Q: What does HSE06 ΔSCF on r2SCAN geometries give for a Ga atom (neighbours O at 1.80, 1.84, 1.90 and 2.11 Å; nearest metal Ga at 2.96 Å; 1.79 Å from the defect) at an O vacancy (charge +2; the missing O was bonded to 3 Ga; nearest metals Ga at 1.8 Å, Ga at 1.9 Å, Ga at 3.3 Å, Ga at 3.5 Å and Ga at 3.6 Å) in amorphous InGaO_x (In/Ga = 1/5) (remark: not checked against measurements; a learned potential made the glass; includes a lasting rearrangement of the glass; without the cell's charged background, about 0.2 eV higher per unit of positive charge)?
A: The XPS chemical shift ΔE$_b$ of the Ga 2p level relative to its mean in the defect-free film is 0.90 eV.